Computed values

compound, symmetry, case, method, remark, result
iron cobalt silicide Fe4CoSi, "P4/mmm, #123", -, DFT (PBEsol), -, net magnetization 1.54 Bohr magnetons per atom
C2PSV4, "P-6m2, #187", "N_C defect, on 1 of 8 sublattice sites", BEEF-vdW, -, substitution energy E_sub -0.58 eV
intermetallic MoPd5, "P-62m, #189", "(10-10) slab, 12.4 Å thick film", r2SCAN meta-GGA, -, work function 4.76 eV
yttrium gallium antimonide Y6GaSb2, "P31m, #157", "V_Sb^× defect, calculated in a cell of 27 atoms", r2SCAN meta-GGA, -, average DOS within approximately ±0.4 eV of the Fermi level 1.222 states/eV per atom
calcium cobalt arsenide CaCo2As2, "P4/nmm, #129", -, DFT (PBEsol), -, net magnetization 0.10 Bohr magnetons per atom
delta-Bi2Pt, -, "(100) slab, 11.2 Å thick film", HISS+SOC, -, work function 4.37 eV
intermetallic Ti5Ta2Pd, "Fmm2, #42", "V_Ti^× defect (site 1 of 3), 32 atoms per supercell, pure elements as reference", r2SCAN meta-GGA, -, ΔE_f 1.59 eV
Fe11MnNi2Pd2Pt4, "I4mm, #107", -, PET-OMat-S (machine-learned potential), -, polycrystalline transverse sound velocity 2.410 km s⁻¹; Θ_D (elastic) 341.0 K
Hf2Se2Te4Ti, -, "V_Hf^× defect in a sheet, calculated in a cell of 27 atoms", HSE06 hybrid DFT, "doubtful: the average over energy may be far from the value at the Fermi level itself, and can even change the other way", average DOS within approximately ±0.4 eV of the Fermi level 0.107 states/eV per atom
AgCuMg3Y3Zn, "P-6, #174", "V_Y^× defect, calculated in a cell of 27 atoms", r2SCAN meta-GGA, -, average DOS within approximately ±0.4 eV of the Fermi level 0.776 states/eV per atom
cesium palladium hydride Cs2PdH4, "P42/mnm, #136", "(100) slab, 6.1 Å thick film", HSE06 hybrid DFT, -, height difference between the highest and lowest nuclei in the film 4.872 Å; separation of the closest pair of atoms 1.633 Å
intermetallic Y5Ru2Au, "Fmmm, #69", "Pd_Au defect, on 1 of 4 sublattice sites", HSE06 hybrid DFT, -, average DOS within approximately ±0.4 eV of the Fermi level 0.629 states/eV per atom
cobalt hafnium fluoride CoHfF6, "Fm-3m, #225", "Co_i^× defect, 32 atoms per supercell, pure elements as reference", OFR2, doubtful: it includes the strain energy of another functional's geometry, ΔE_f 3.70 eV
Ca2Pd4AlGe3, P-4m2, "neutral Pd interstitial, 30-atom cell", HSE12, -, average DOS within approximately ±0.4 eV of the Fermi level 0.350 states/eV per atom
cerium titanium germanide CeTiGe, "P4/nmm, #129", -, r2SCAN meta-GGA, -, average DOS within approximately ±0.2 eV of the Fermi level 1.111 states/eV per atom; spin polarisation in the vicinity of the Fermi level 31.27 %; maximum local spin moment 1.105 μB
BBaCuSe3, "C2/m, #12", "(001) slab, 21.2 Å thick film", r2SCAN+D4+SOC, -, IP 4.46 eV
Heusler Au2InY, -, "(110) slab, 4.9 Å thick film", v2-sregTM, doubtful, average DOS within approximately ±0.2 eV of the Fermi level 0.681 states/eV per atom
intermetallic Sc2CoAl3, "P63/mmc, #194", "Ni_Co defect, 25% Ni-doped", HSE06 hybrid DFT, -, average DOS within approximately ±0.4 eV of the Fermi level 0.456 states/eV per atom
InGa5AsSb5, P2, -, r2SCAN meta-GGA, -, lattice parameter along the a axis 6.129 Å; b-axis lattice constant 6.130 Å; c lattice constant 9.674 Å
sodium lithium platinum oxide Na2Li2PtO4, "Cm, #8", -, r2SCAN meta-GGA, -, atomic volume 11.8 Å^3/atom
barium magnesium sulfide BaMg2S3, "Immm, #71", "V_Ba^× defect, 30 atoms per supercell, pure elements as reference", DFT-LDA, doubtful: it includes the strain energy of another functional's geometry, ΔE_f 7.19 eV
barium lanthanum oxide BaLa2O4, "Cmcm, #63", "Ba_i^× defect, 28 atoms per supercell, pure elements as reference", DFT (PBEsol), -, ΔE_f 4.62 eV
S4Se4Sn3Ti, "C2, #5", "Cl_Se defect (site 1 of 2), on 1 of 8 sublattice sites", r2SCAN meta-GGA, -, "lattice parameter along the a axis 12.93 Å; b-axis lattice constant 7.508 Å; c lattice constant 7.410 Å; ⟨d_NN⟩ (dopant site, 3-fold coordination) 2.742 Å; lattice volume change on a per-atom basis -0.019 %"
tin silicide SnSi3, "P-4m2, #115", "Sn_i^× defect, calculated in a cell of 32 atoms", r2SCAN meta-GGA, -, maximum displacement of a host atom from its unrelaxed position 2.473 Å
FFeO3Sr2, "I4mm, #107", "V_Sr^× defect (next to 4 F and 5 O), calculated in a cell of 28 atoms", HSEsol, -, calculated maximum bandgap in the neighbourhood of the Fermi energy 1.622 eV; calculated occupied-unoccupied gap 1.622 eV; total magnetization of the cell 2 μB; maximum local spin moment 4.093 μB
intermetallic In4Sn5, "I4/mmm, #139", "Ga_Sn defect (next to 8 In and 4 Sn), on 1 of 15 sublattice sites", HSE06 hybrid DFT, doubtful: it includes the strain energy of another functional's geometry, substitution energy E_sub 0.07 eV
orthorhombic PtSi, -, "Pd_Pt defect, 12.5% Pd-doped", optB88-vdW, -, average DOS within approximately ±0.4 eV of the Fermi level 0.243 states/eV per atom
palladium phosphide Pd2P, "Fm-3m, #225", "(111) slab, 16.3 Å thick film", DFT (PBEsol), -, work function 4.41 eV
D022 NbPd3, "I4/mmm, #139", "vanadium-for-Pd substitution (site 2 of 2), on 1 of 27 sublattice sites", DFT (PBEsol), -, average DOS within approximately ±0.4 eV of the Fermi level 0.610 states/eV per atom; spin polarisation in the vicinity of the Fermi level 3.95 %; total magnetization of the cell 3.189 μB; maximum local spin moment 1.820 μB
hafnium niobium titanium carbide HfNbTi3C5, "I4mm, #107", "(110) slab, 6.6 Å thick film", HSE12s, doubtful: it includes the strain energy of another functional's geometry, surface energy per unit area 1.75 J/m2
potassium sodium niobium oxide K2NaNbO4, "I-4, #82", "(100) slab, 14.3 Å thick film", HSE12s, -, calculated direct band gap 4.873 eV
intermetallic Ti2TaFe, "P4/mmm, #123", "Ta_Fe^× defect, 32 atoms per supercell, pure elements as reference", DFT (PBEsol), -, ΔE_f 2.03 eV